DFT results

* Sr2Mn2ZnSb3 (I4mm): DFT-PBEsol volume per atom 25.5 Å3/atom
* InAlPAs (Pmm2), -3% biaxial strain in the (001) plane: DFT-PBE volume per atom 24.0 Å3/atom